Computed values

C16H22Br6F2As2Sn [P-1] was studied in vdW-DF2, where its electron effective mass equals 1.83 m0. Within PBEsol, AuIn4 [I41/a] is found to have a cell volume per atom of 24.0 Å3/atom. BaSrS2O8 [P-3m1] was studied in SCAN, where its calculated Eg equals 5.58 eV. TiW2Al6 [C222] was studied in PET-MAD-S 1.6 (machine-learned potential), where its minimum optical phonon frequency ω_min at the Γ point (imaginary modes negative) equals -104.4 cm-1. Within SevenNet-l3i5 (machine-learned potential), ScZrNi4Al2 [P-6m2] (remark: without LO-TO splitting) is found to have a maximum zone-center phonon frequency (no LO-TO splitting) of 322 cm-1. C4H5I3O3 [P-1] (at 6 GPa) was studied in r2SCAN+D3(BJ), where its calculated lowest direct band-gap energy E_dir equals 1.698 eV. Within HSE06, ScAgV2O7 [C2] is found to have a calculated Eg of 3.49 eV. CrMnSb2O8 [Cmmm] was studied in optPBE-vdW (remark: doubtful: it includes the strain energy of another functional's geometry), where its ΔHf equals -1.73 eV per atom. Within r2SCAN, CaCu2Se2 [P-3m1] is found to have a ΔHf of -0.97 eV per atom. Within PBEsol, Ba2CoNi3P8 [P-4m2] is found to have a calculated Eg of 0.00 eV. SeOF2 (seleninyl fluoride) [Pca2_1] was studied in rev-vdW-DF2, where its ΔHf equals -1.43 eV per atom. V8CrMo [C2/m] was studied in r2SCAN, where its cell volume per atom equals 13.3 Å3/atom.